Calculated properties

At the transition-state theory with Eckart tunneling on CCSD(T)//ωB97X-D3(BJ) (ωB97X-V for some structures) level, the oxidative addition Ru(C6H6)(g) + CH3OH(g) → RuH(C6H6)(CH3O)(g) (remark: the same calculation in ωB97M-V missed its lab check on rates; needs a change of spin, so may be far slower; may be far slower at low pressure; its basis overbinds saddles with such heavy atoms, so the barrier is probably too low) shows a log10 k (k in cm³ molecule⁻¹ s⁻¹, 100 °C, singlet path, high-pressure limit) of -11.7, a log10 k (k in cm³ molecule⁻¹ s⁻¹, 200 °C, singlet path, high-pressure limit) of -12.3, a log10 k (k in cm³ molecule⁻¹ s⁻¹, 300 °C, singlet path, high-pressure limit) of -12.7 and a log10 k (k in cm³ molecule⁻¹ s⁻¹, 400 °C, singlet path, high-pressure limit) of -12.9.
At the RPBE level, the Σ51 (772)[1-10] symmetric tilt grain boundary in bcc W (remark: the same calculation in r2SCAN missed its lab check) shows an interfacial energy of the grain boundary of 2.406 J/m².
At the harmonic transition-state theory on r2SCAN+rVV10//rev-vdW-DF2 level, the surface reaction CH2N_ads → CH2_ads + N_ads on single-crystal Ir(111) (remark: the same calculation in rev-vdW-DF2 missed its lab check on barriers) shows a lg(k_fwd/s⁻¹) at 200 °C of -4.3, a lg(k_fwd/s⁻¹) at 300 °C of -1.1, a lg(k_fwd/s⁻¹) at 400 °C of 1.1 and a log10 of the backward rate constant in site⁻¹ s⁻¹ at 300 °C and unit coverages of -1.2.
At the ωB97M-V/SMD//B3LYP-D4 level, the second transition state in the aqueous cleavage of the Ti-N bond of TiF3-NH2 (a cluster model of the oxidised surface of a nitride of Ti) by F⁻ (3 further explicit waters, etchant at 1 mol/L, a path on which the metal first binds the new group; at this point: Ti-N breaks) shows an IAO atomic charge at the Ti centre of 1.62 e and an intrinsic atomic orbital (IAO) charge of the departing nitrogen of -0.91 e.
At the r2SCAN+rVV10 level, Cl2 on clean Cu2O(111) (coverage 0.81 per nm², reacted: split into 2 × Cl (on Cu), 1 Cl-Cl bond opened) (remark: the gap nearly closes, so it's sensitive to the cell and method; distant slab atoms move, so it may depend on the cell's size; the surface is metastable, as it has a lower form) shows a shortest Cl_ads–Cu_surf bond distance of 2.11 Å.
According to r2SCAN+rVV10//rev-vdW-DF2, Co(cyclo[CCHCHCHCH]) adsorbed on Si-terminated CoSi2(111) precovered with 2.0 Co(Cp) per nm² (simulation cell of 1.49 nm² in the surface plane) (remark: the same calculation in rev-vdW-DF2 missed its lab check on clean surfaces) has a ΔEf (vs. Co(s), CH4(g), H2(g)) of 6.02 eV.
According to hybrid DFT (HSE06), P on O's site in InGaZnO4 in P2/m (with its cations ordered, on the O site with 2 Ga + 2 Zn neighbours at a mean 2.03 Å, net spin 1 μB at charge +2 and 0 μB at charge +1) (remark: one charge is never the lowest (negative U); such barriers missed their lab check, and real ones can be far lower) has a ΔEb for electron capture, q = +2 (classical, from potential energy curves along the configuration coordinate) of 0.12 eV, a Marcus electron-capture barrier, q = +2 of 0.15 eV, a classical barrier for hole capture at charge state +1 (configuration-coordinate diagram) of 0.04 eV and a Marcus barrier for hole capture in charge state +1 of 0.02 eV.
At the ωB97M-V/SMD//B3LYP-D4 with 12 explicit outer waters level, NH2OH binding to [Ru(H2O)6]³⁺ in water (giving [Ru(NH2OH)(H2O)5]³⁺ + H2O) (ligand, in any protonation state: hydroxylamine) (remark: this method missed its lab check; the method's mean absolute error on like measurements is 1.8 log units) shows a common logarithm of the equilibrium binding constant at 25 °C of 7.4 and a standard molar Gibbs energy of reaction at 25 °C of -42.1 kJ/mol.
At the ωB97X-D3(BJ) level, gaseous GaMe2(dmae) (name: (2-dimethylaminoethoxo)dimethylgallium) shows a minimum C-Ga-O angle of 113 deg, a largest ∠C–Ga–O of 115 deg and a N–Ga–O interatomic angle of 86 deg.
At the binary-encounter-Bethe (BEB) theory on Hartree-Fock orbitals with an ωB97M-V threshold level, gaseous SiH2(vinyl) (name: dihydrido(vinyl)silicon) (remark: not checked against measurements) shows a rate coefficient for ionization by electron impact (Maxwell–Boltzmann distribution, k_BT_e = 2 eV) of 5e-16 m³/s, a rate coefficient for ionization by electron impact (Maxwell–Boltzmann distribution, k_BT_e = 3 eV) of 3e-15 m³/s, a rate coefficient for ionization by electron impact (Maxwell–Boltzmann distribution, k_BT_e = 5 eV) of 1.6e-14 m³/s and a rate coefficient for ionization by electron impact (Maxwell–Boltzmann distribution, k_BT_e = 10 eV) of 7.1e-14 m³/s.
At the ωB97X-D3(BJ) level, gaseous SbH2(vinyl) (name: dihydrido(vinyl)antimony) shows a center–ligand internuclear distance R(Sb–H) of 1.704 Å, a center–ligand internuclear distance R(Sb–C) of 2.125 Å, a C–Sb–H interatomic angle of 95 deg and a bond angle ∠(H–Sb–H) of 91 deg.
According to rev-vdW-DF2, Ni_ad on free-standing monolayer PdSe2 (pentagonal) (remark: depends on the cell's size; its spin or shape changed in this method; not checked against measurements) has a ΔHf(q = 0) vs fcc Ni of 1.35 eV.